DFT results

compound	symmetry	functional	result
NaLiPuCl6	P-31c	r2SCAN+rVV10	magnetic polarization J 0.21 T
Li2CrUSe4	P2/m	r²SCAN	magnetic polarization J 0.41 T; spin polarization at E_F 100 %
Y7SbSe5	Cmcm	r2SCAN+rVV10	magnetic polarization J 0.030 T; spin polarization at E_F -6 %
ordered Hf0.5Ti0.5Au2	P4/mmm	r²SCAN	magnetic polarization J 0.070 T; spin polarization at E_F 17 %
MgCoFe4O8	R3m	r2SCAN+U	magnetic polarization J 0.55 T
Ti3Rh2IrGa3	P-62m	r²SCAN	magnetic polarization J 0.045 T; spin polarization at E_F 8 %
Ca3V5O12	C2/c	r2SCAN+U	magnetic polarization J 0.34 T
Pt2NiAl	Fm-3m	r²SCAN	magnetic polarization J 0.092 T; spin polarization at E_F -44 %
Co2Pd9Pt	P4/mmm	r²SCAN	magnetic polarization J 0.50 T; spin polarization at E_F -57 %
NaCrPu2N4	Cmcm	r²SCAN	magnetic polarization J 1.05 T; spin polarization at E_F 100 %
NaCoCrF6	P-31c	r2SCAN+U	magnetic polarization J 0.62 T
Eu3Y(PO4)4	Cm	r²SCAN	magnetic polarization J 0.70 T
Sr8MnFe7O24	Pm-3m	r2SCAN+U	magnetic polarization J 0.79 T; spin polarization at E_F 64 %
InCrBr4	Cccm	r2SCAN+U+rVV10	magnetic polarization J 0.26 T; spin polarization at E_F -12 %
Ba2Eu(AsO4)2	R-3m	r²SCAN	magnetic polarization J 0.41 T
Ti2Co12P7	P-6	r²SCAN	magnetic polarization J 0.37 T; spin polarization at E_F 35 %